First-principles data

- the Σ9 (114)[1-10] symmetric tilt grain boundary in fcc Cu, pulled along its normal at 0 K with the lateral lattice held, 54-site bicrystal 2.5 Å across at its narrowest with boundaries 12 Å apart: r2SCAN meta-GGA (remark: not checked against measurements; a lower structure of the boundary may exist; the cell's two boundaries interact; the boundary rearranged before its highest stress) change in the ideal tensile strength from the perfect crystal's (that being pulled the same way in its smallest cell) -34.9 %
- bcc W, Σ3 (112)[1-10] symmetric tilt GB, uniaxial tension normal to the boundary at 0 K, in-plane lattice fixed, 20-site bicrystal, narrowest width 2.7 Å, boundary spacing 13 Å: r2SCAN meta-GGA (remark: not checked against measurements; too small to tell from the scatter between runs) change in the ideal tensile strength from the perfect crystal's (that being pulled the same way in its smallest cell) -4.3 %
- Ru (10-11)[1-210] STGB (hcp), uniaxial tension normal to the boundary at 0 K, in-plane lattice fixed, 28-site bicrystal, narrowest width 2.7 Å, boundary spacing 14 Å: r2SCAN meta-GGA (remark: not checked against measurements) change in the ideal tensile strength from the perfect crystal's (that being pulled the same way in its smallest cell) -14.9 %